Simulation summary

mBJ predicts that Zn2CdMgTe4 (space group P-4m2, tetragonal) has a hole mass (harmonic mean over directions) of 0.399 m_e.
PET-OMAD-S (machine-learned potential) predicts that HfZnCu2Se4 (space group I-4, tetragonal) has a formation energy of -0.58 eV/atom.
r²SCAN predicts that hexagonal ZrO has a lattice constant a of 5.284 Å, a lattice constant c of 3.194 Å, a density of 6.918 g/cm³ and a mean distance to the nearest neighbour of 2.184 Å.
GGA-PBEsol predicts that Mn3BeO6 (space group R3, rhombohedral) has a volume of 9.0 Å³/atom.
DFT-LDA predicts that ZrNH (space group F-43m, cubic) has a calculated band gap of 1.63 eV.
WC predicts that CsInS2 (space group R-3m) has an electron effective mass of 0.20 m_e.
DD-PBE0 gives AsSeCl (space group C2/m, monoclinic) a calculated band gap of 1.53 eV.
r²SCAN predicts that GaIrRuV (space group F-43m, cubic) (at 4.5 GPa) has a lowest optical phonon at the zone centre (negative if imaginary) of 199.7 cm⁻¹.
DSH gives ZnGeO3 ilmenite a calculated band gap of 5.74 eV.
GGA-PBEsol gives Bi2SnZn (space group I-42d, tetragonal) (+1.5% uniaxial strain along [001], other dimensions held) a lowest optical phonon at the zone centre (negative if imaginary) of 27.52 cm⁻¹.
r²SCAN+D3(BJ)-ATM gives AlInMgO4 (space group Imma, orthorhombic) an electron effective mass of 0.32 m_e.
GGA-PBEsol gives SnAl6ZnN8 (space group P-42m, tetragonal) an elastic constant C33 of 246.5 GPa, an elastic constant C44 of 147.0 GPa, a Poisson's ratio (Hill average) of 0.271, a longitudinal speed of sound in a polycrystal of 8.660 km/s, a transverse speed of sound in a polycrystal of 4.852 km/s and an elastic Debye temperature of 719.3 K.
GFN1-xTB (tight binding) gives B3N2P (space group I-4m2, tetragonal) a bulk modulus of 277 GPa.
LDA (VWN) gives Mo2TaZr (space group Fm-3m, cubic) a density of states within about 0.2 eV of the Fermi level of 1.176 states/eV per atom and a mean Fermi velocity of 5.218 10⁵ m/s.
r²SCAN predicts that WN2 (space group P-6m2, hexagonal) (+2.4% biaxial strain in the (10-10) plane, other dimensions held) has a mean distance to the nearest neighbour of 1.671 Å, a shortest distance from W to its first shell of neighbours of 2.105 Å and a longest distance from W to its first shell of neighbours of 2.127 Å.
rVV10 gives TiCu3Al4 (space group P4/mmm) (remark: doubtful: it includes the strain energy of another functional's geometry) a formation energy of -0.22 eV/atom.
r²SCAN gives Ge4C (space group R3m, rhombohedral) (+1% biaxial strain in the (0001) plane) a strain normal to the (0001) plane of -0.338 %.
HSE predicts that PtRuZrSc (space group F-43m, cubic) (-1% biaxial strain in the (001) plane) has a lowest optical phonon at the zone centre (negative if imaginary) of 106.4 cm⁻¹.
r²SCAN gives Mn7S3Te4 (space group Imm2, orthorhombic) (remark: not the ground state) a magnetic moment of 2.50 μB/atom.
r²SCAN+D3(BJ)-ATM predicts that ScSb2Se4Br (space group C2/m) has a mean electronic relative permittivity of 9.197 and a long-wavelength refractive index (mean over directions) of 3.033.
GGA-PBEsol predicts that ordered Sn0.75Ge0.25O2 (space group P-4m2, tetragonal) (at 5 GPa) has a static dielectric constant of 13.0.
PET-OMat-S (machine-learned potential) predicts that MgHgZn2Se4 (space group R3m) has a volume of 26.2 Å³/atom.
HSE predicts that ordered Ge0.125Si0.875 (space group P-4m2, tetragonal) has a calculated smallest direct gap of 1.260 eV.
HSE gives MgSiN2 (space group R3m, rhombohedral) (on the lattice of MgGeN2) a calculated band gap of 2.32 eV. When unstrained MgSiN2 (Pna21) is measured, the band gap is 5.6 eV (X-ray emission and absorption).
DFT-LDA predicts that beta-cristobalite SiO2 (space group I-42d, tetragonal) has a calculated band gap of 5.71 eV. Measurements on SiO2 (phase not stated) find a band gap of 9.0 eV (300 K).
GGA-PBEsol predicts that PdVS2 (space group P-6m2, hexagonal) has a bulk modulus of 132 GPa.
MACE-MPA-0 (machine-learned potential) gives Na2CsSb (space group R3m, rhombohedral) an elastic constant C44 of 3.39 GPa and a Poisson's ratio (Hill average) of 0.222.
GGA-PBEsol predicts that Zn2PdBaGe (space group Imm2, orthorhombic) (at 2 GPa) (remark: without LO-TO splitting) has a highest zone-center phonon of 210 cm-1.
r²SCAN-L gives YRbS2 (space group P6_3/mmc, hexagonal) (+0.75% biaxial strain in the (10-10) plane) an energy relative to the unstrained cell of 0.715 meV/atom and a mean in-plane stress, positive in tension of 0.701 GPa.
r²SCAN predicts that InFeMn2 (space group F-43m, cubic) (remark: not the ground state; without LO-TO splitting) has a highest zone-center phonon of 212 cm-1.
SevenNet-0+D3(BJ) (machine-learned potential) gives CaO3 (space group Aea2, orthorhombic) a formation energy of -1.52 eV/atom.
HSE gives Mn2CoGe (space group F-43m) (-3% biaxial strain in the (001) plane, other dimensions held) (remark: doubtful: the run may have ended in a false, metastable or unconverged electronic or spin state) a density of states within about 0.2 eV of the Fermi level of 0.130 states/eV per atom, a spin polarisation near the Fermi level of 99.48 %, a largest spin moment on one atom of 3.941 μB, an energy relative to the unstrained cell of 24.62 meV/atom and a mean in-plane stress, positive in tension of -10.51 GPa.